Simulation summary

[HSE06 hybrid DFT] MoNiSn (space group P63/mmc), on the lattice of NbNiSn: calculated band gap = 0.00 eV
[GGA-PBEsol] KRbS (space group F-43m): lowest optical phonon at the zone centre (negative if imaginary) = 104.3 cm⁻¹, mean electronic relative permittivity = 3.220, long-wavelength refractive index (mean over directions) = 1.794, birefringence (extraordinary less ordinary index) = 0.000
[GGA-PBEsol] Ru2IrSi3 (space group P4/mmm): density of states within about 0.2 eV of the Fermi level = 0.530 states/eV per atom, shear modulus (Hill average) = 63.31 GPa, Young's modulus (Hill average) = 176.3 GPa, elastic constant C11 = 317.8 GPa, elastic constant C12 = 295.8 GPa, elastic constant C13 = 208.0 GPa
[r2SCAN meta-GGA] AlGa5N6 (space group Cmmm): static permittivity = 42.2
[r2SCAN meta-GGA] PtCaGe (space group Imm2), at 1.5 GPa: longest distance from Pt to its first shell of neighbours = 2.552 Å, change in volume = -1.550 %
[r2SCAN-L] Ga2Ni3W (space group P4/mmm): volume = 12.5 Å³ per atom
[HSE12s] Sc6TaSbO2 (space group Fm-3m): Poisson's ratio (Hill average) = 0.348, longitudinal speed of sound in a polycrystal = 5.266 km/s, transverse speed of sound in a polycrystal = 2.542 km/s, elastic Debye temperature = 327.8 K
[GGA-PBEsol] Al3Zr2Hf2 (space group P6/mmm): elastic constant C33 = 225.7 GPa, elastic constant C44 = 75.76 GPa, Poisson's ratio (Hill average) = 0.210, longitudinal speed of sound in a polycrystal = 5.425 km/s, transverse speed of sound in a polycrystal = 3.288 km/s, elastic Debye temperature = 405.4 K